| formula | space group | case | theory | remark | result |
|---|---|---|---|---|---|
| In₂AlGaO₆ | Cm | - | r2SCAN+D3(BJ) | - | ρ_calc 5.746 g/cm^3; nearest-neighbor distance averaged over all atoms 1.875 angstrom; a-axis lattice constant 14.78 angstrom; b lattice parameter 3.230 angstrom; unit cell dimension c 5.113 angstrom; ∠(a, c) of the conventional cell 91.07 deg |
| indium sulfide bromide | C2/m | - | BEEF-vdW | without LO-TO splitting | maximum zone-center phonon frequency (no LO-TO splitting) 292 cm^-1 |
| Sc₂ZrTe₄ | Cmmm | - | PBEsol | - | electronic DOS in a window of about ±0.2 eV centered on the Fermi energy 0.601 states/eV per atom; Hill-averaged shear modulus G_H 34.17 GPa; aggregate Young's modulus Y (VRH) 84.80 GPa; ν_H 0.241; speed of sound (longitudinal, polycrystalline) 4.037 km s⁻¹; shear sound speed (polycrystalline) 2.359 km s⁻¹ |
| Ba₆SnGeO₂ | Fm3̄m | - | vdW-DF3-opt1 | doubtful: the cell and its end members may not have kept one structure | energy of mixing ΔE_mix (reference states: Ba₃SnO and Ba₃GeO, both in space group Pm3̄m) 2.431 meV atom⁻¹ |
| Al4Se3S3 | Cm | - | HSE06+D3(BJ) | - | atomic volume 20.3 Å³/atom |
| dimolybdenum nitride | P3̄1m | using the V₂N cell parameters | HSE06 | - | lowest optical-branch frequency at the BZ center (negative for an imaginary mode) 146.2 cm^-1 |
| HfZrSnS6 | Cm | - | r2SCAN+rVV10 | - | conduction-band effective mass 0.58 m0 |
| LiZrRhSi | F4̄3m | - | PBEsol | - | m_h* (harmonic average over directions) 0.949 m0; Hill-averaged shear modulus G_H 76.88 GPa; aggregate Young's modulus Y (VRH) 198.3 GPa; second-order elastic constant C11 225.0 GPa; second-order elastic constant C12 123.1 GPa |